Ba$_5$Co$_5$O$_{14}$ [C2]
functional: r2SCAN+U
electron band mass: 9.00 m0

Br$_6$CsRbTi [P312]
functional: r2SCAN+rVV10
electron band mass: 10.00 m0

Br$_6$I$_2$K$_3$U [C2/m]
functional: r2SCAN+U
electron band mass: 31.00 m0

Fe$_2$Li$_2$O$_6$Si [C222]
functional: r2SCAN+U
electron band mass: 40.00 m0